First-principles data

compound & symmetry & system & method & remark & highest optical phonon frequency at Γ [cm-1] \\
\hline
Mn$_{3}$Cu$_{3}$ZnAl$_{5}$ & P4mm, No. 99 & - & PET-OMat-S (machine-learned potential) & without LO-TO splitting & 321 \\
SrCdZnAs$_{2}$ & P3m1, No. 156 & +3% biaxial strain in the (0001) plane, other dimensions held & PBEsol & without LO-TO splitting & 170 \\